Calculated properties

Compound	Symmetry	System	Functional	Remark	Result
RhPdAs	F-43m	at the lattice parameters of RhNiAs	DFT (PBEsol)	-	near-Fermi-level density of states (DOS, window half-width ≈ 0.2 eV) 0.519 states/eV per atom; ⟨vF⟩ 4.621 10⁵ m/s; Drude plasma energy ħω_p averaged over directions 5.536 eV; product of resistivity and electron mean free path, averaged over directions 11.85 10⁻¹⁶ Ω m²
PdNiGe2	Pmc21	-	r2SCAN+rVV10	-	near-Fermi-level density of states (DOS, window half-width ≈ 0.2 eV) 0.291 states/eV per atom
La3FeSb	P4mm	-	N12	-	near-Fermi-level density of states (DOS, window half-width ≈ 0.2 eV) 0.848 states/eV per atom
MoNbRuCu	P2/m	-	hybrid DFT (HSE06)	-	near-Fermi-level density of states (DOS, window half-width ≈ 0.2 eV) 0.540 states/eV per atom; ⟨vF⟩ 5.682 10⁵ m/s
ZrIrNiSi2	I-4m2	on the lattice of ZrCoNiSi2	MS-PBEl	-	near-Fermi-level density of states (DOS, window half-width ≈ 0.2 eV) 0.521 states/eV per atom
Mn2GeSe4	Cmmm	-	TM	not the ground state	near-Fermi-level density of states (DOS, window half-width ≈ 0.2 eV) 0.305 states/eV per atom; largest local magnetic moment (spin contribution) 4.122 μ_B
titanium (Ti)	Ibam	-	r2SCAN+SOC	-	near-Fermi-level density of states (DOS, window half-width ≈ 0.2 eV) 1.027 states/eV per atom
Co2Ni2GePb	P4mm	-	DFT-LDA	-	near-Fermi-level density of states (DOS, window half-width ≈ 0.2 eV) 1.229 states/eV per atom; near-EF spin polarization -50.50 %; largest local magnetic moment (spin contribution) 0.770 μ_B
Sc3AlO	Pm-3m	-	HISS+SOC	-	near-Fermi-level density of states (DOS, window half-width ≈ 0.2 eV) 0.584 states/eV per atom
Sn2TaSe4Te2	P3m1	-	r2SCAN+D3(BJ)	-	near-Fermi-level density of states (DOS, window half-width ≈ 0.2 eV) 0.364 states/eV per atom
ZrCu2Ni2Ga	Imm2	-1% biaxial strain in the (001) plane	HSE12	-	near-Fermi-level density of states (DOS, window half-width ≈ 0.2 eV) 0.424 states/eV per atom; total energy per atom referenced to zero strain 1.554 meV/atom; ⟨σ∥⟩ (tension positive) -2.054 GPa
Ca3Cd2As4	C2/m	at the lattice parameters of Ca3Cd2P4	GAM	-	near-Fermi-level density of states (DOS, window half-width ≈ 0.2 eV) 0.162 states/eV per atom
Pt3Ag2Cu	P-3m1	+2% uniaxial strain along [11-20]	r2SCAN+SOC	-	near-Fermi-level density of states (DOS, window half-width ≈ 0.2 eV) 0.415 states/eV per atom
Zn4Cu2Ga	I4/mmm	-	DFT (PBEsol)	-	near-Fermi-level density of states (DOS, window half-width ≈ 0.2 eV) 0.267 states/eV per atom
MoRu2Zn	Fm-3m	at 10 gigapascals	DFT (PBEsol)	-	near-Fermi-level density of states (DOS, window half-width ≈ 0.2 eV) 0.246 states/eV per atom; ⟨vF⟩ 5.003 10⁵ m/s
LaIr3Pt2	P6/mmm	on the lattice of LaIr3Ni2	r2SCAN+rVV10	-	near-Fermi-level density of states (DOS, window half-width ≈ 0.2 eV) 0.655 states/eV per atom
TiCoAl	I4mm	-1.5% uniaxial strain along [001], other dimensions held	hybrid DFT (HSE06)	-	near-Fermi-level density of states (DOS, window half-width ≈ 0.2 eV) 0.556 states/eV per atom; ⟨vF⟩ 3.079 10⁵ m/s; total energy per atom referenced to zero strain 2.248 meV/atom; longitudinal stress in uniaxial tension (+) or compression (−) -3.575 GPa
Si2CGe	P3m1	+2.4% biaxial strain parallel to (0001)	hybrid DFT (HSE06)	-	near-Fermi-level density of states (DOS, window half-width ≈ 0.2 eV) 0.104 states/eV per atom
TiMoSSe3	P3m1	+0.8% biaxial strain parallel to (0001)	GFN1-xTB (tight binding)	doubtful: it relaxed to a cell whose proportions differ from the given one's by over 8%	near-Fermi-level density of states (DOS, window half-width ≈ 0.2 eV) 0.653 states/eV per atom; total energy per atom referenced to zero strain 1.283 meV/atom; ⟨σ∥⟩ (tension positive) 1.158 GPa
Sn5Ge2Si3	Imm2	under biaxial strain of -2.4% in the (100) plane, other dimensions fixed	WC	-	near-Fermi-level density of states (DOS, window half-width ≈ 0.2 eV) 0.112 states/eV per atom
Ag2Al7	P-31m	-	MS2	doubtful	near-Fermi-level density of states (DOS, window half-width ≈ 0.2 eV) 0.304 states/eV per atom
HfZrS3Te	P3m1	-	LAK	-	near-Fermi-level density of states (DOS, window half-width ≈ 0.2 eV) 0.186 states/eV per atom
HfZrTa2Si2	I4mm	-	rVV10	-	near-Fermi-level density of states (DOS, window half-width ≈ 0.2 eV) 0.468 states/eV per atom
L21 ScCu2In	-	-	HSE12s	-	near-Fermi-level density of states (DOS, window half-width ≈ 0.2 eV) 0.287 states/eV per atom; ⟨vF⟩ 7.370 10⁵ m/s